DFT results

Calculations on ordered AgGa₀.₅Al₀.₅Te₂ in I4̄ with HSE06 yield a lattice thermal conductivity κa at 300 K (Boltzmann transport, HSE06 hybrid functional) of 2.03 W/(m K), a phononic thermal conductivity κph parallel to the crystallographic b axis at 300 K from the BTE at the HSE06 level of 2.03 W/(m K), a BTE-predicted c-direction phonon thermal conductivity κph at 300 K in HSE06 of 1.95 W/(m K), a Λ50 at 300 K (phonon BTE, HSE06) of 98.5 nm, a HSE06-BTE average κ_lat at 300 K with no isotope scattering of 2.01 W/(m K) and a 4-phonon scattering normalised by total scattering for heat-transporting modes at 300 K (phonon Boltzmann equation, HSE06 hybrid DFT) of 21.6 %.
With HSE06, we obtain for SrSeO₄ in P2₁/c a lattice thermal conductivity κa at 300 K (Boltzmann transport, HSE06 hybrid functional) of 1.44 W/(m K), a phononic thermal conductivity κph parallel to the crystallographic b axis at 300 K from the BTE at the HSE06 level of 1.31 W/(m K), a BTE-predicted c-direction phonon thermal conductivity κph at 300 K in HSE06 of 1.35 W/(m K), a Λ50 at 300 K (phonon BTE, HSE06) of 5.8 nm, a HSE06-BTE average κ_lat at 300 K with no isotope scattering of 1.33 W/(m K) and a 4-phonon scattering normalised by total scattering for heat-transporting modes at 300 K (phonon Boltzmann equation, HSE06 hybrid DFT) of 20.6 %.
With HSE06, we obtain for PdBa₄O₆ in R3̄c a lattice thermal conductivity κa at 300 K (Boltzmann transport, HSE06 hybrid functional) of 2.48 W/(m K), a phononic thermal conductivity κph parallel to the crystallographic b axis at 300 K from the BTE at the HSE06 level of 2.48 W/(m K), a BTE-predicted c-direction phonon thermal conductivity κph at 300 K in HSE06 of 3.08 W/(m K), a Λ50 at 300 K (phonon BTE, HSE06) of 17.1 nm, a HSE06-BTE average κ_lat at 300 K with no isotope scattering of 2.69 W/(m K) and a 4-phonon scattering normalised by total scattering for heat-transporting modes at 300 K (phonon Boltzmann equation, HSE06 hybrid DFT) of 5.9 %.
Calculations on spinel Cr₂CoO₄ with HSE06 (remark: without scattering by spins) yield a lattice thermal conductivity κa at 300 K (Boltzmann transport, HSE06 hybrid functional) of 54.60 W/(m K), a phononic thermal conductivity κph parallel to the crystallographic b axis at 300 K from the BTE at the HSE06 level of 54.60 W/(m K), a BTE-predicted c-direction phonon thermal conductivity κph at 300 K in HSE06 of 54.60 W/(m K), a HSE06-BTE average κ_lat at 300 K with no isotope scattering of 55.29 W/(m K) and a lattice thermal conductivity along the most conductive direction at 300 K from the Boltzmann transport equation with HSE06 of 54.60 W/(m K).
Calculations on α-AgGaO2 in R-3m with HSE06 yield a lattice thermal conductivity κa at 300 K (Boltzmann transport, HSE06 hybrid functional) of 19.04 W/(m K), a phononic thermal conductivity κph parallel to the crystallographic b axis at 300 K from the BTE at the HSE06 level of 19.04 W/(m K), a BTE-predicted c-direction phonon thermal conductivity κph at 300 K in HSE06 of 28.43 W/(m K), a Λ50 at 300 K (phonon BTE, HSE06) of 44.5 nm, a HSE06-BTE average κ_lat at 300 K with no isotope scattering of 22.45 W/(m K) and a 4-phonon scattering normalised by total scattering for heat-transporting modes at 300 K (phonon Boltzmann equation, HSE06 hybrid DFT) of 14.2 %.
Calculations on CaFe3O5 in Cmcm with HSE06 (remark: without scattering by spins) yield a lattice thermal conductivity κa at 300 K (Boltzmann transport, HSE06 hybrid functional) of 6.70 W/(m K), a phononic thermal conductivity κph parallel to the crystallographic b axis at 300 K from the BTE at the HSE06 level of 4.33 W/(m K), a BTE-predicted c-direction phonon thermal conductivity κph at 300 K in HSE06 of 3.72 W/(m K), a HSE06-BTE average κ_lat at 300 K with no isotope scattering of 4.93 W/(m K) and a lattice thermal conductivity along the most conductive direction at 300 K from the Boltzmann transport equation with HSE06 of 6.70 W/(m K).
With HSE06, we obtain for BeZnO₂ in I4̄2d a lattice thermal conductivity κa at 300 K (Boltzmann transport, HSE06 hybrid functional) of 27.57 W/(m K), a phononic thermal conductivity κph parallel to the crystallographic b axis at 300 K from the BTE at the HSE06 level of 27.57 W/(m K), a BTE-predicted c-direction phonon thermal conductivity κph at 300 K in HSE06 of 23.82 W/(m K), a Λ50 at 300 K (phonon BTE, HSE06) of 160.8 nm, a HSE06-BTE average κ_lat at 300 K with no isotope scattering of 27.78 W/(m K) and a 4-phonon scattering normalised by total scattering for heat-transporting modes at 300 K (phonon Boltzmann equation, HSE06 hybrid DFT) of 3.7 %.
Calculations on AgCd2InS4 in Cm with HSE06 yield a lattice thermal conductivity κa at 300 K (Boltzmann transport, HSE06 hybrid functional) of 1.97 W/(m K), a phononic thermal conductivity κph parallel to the crystallographic b axis at 300 K from the BTE at the HSE06 level of 2.66 W/(m K), a BTE-predicted c-direction phonon thermal conductivity κph at 300 K in HSE06 of 2.05 W/(m K), a Λ50 at 300 K (phonon BTE, HSE06) of 40.5 nm, a HSE06-BTE average κ_lat at 300 K with no isotope scattering of 2.24 W/(m K) and a four-phonon contribution to the total scattering rate of heat-carrying phonons at 300 K (HSE06) of 29.6 %.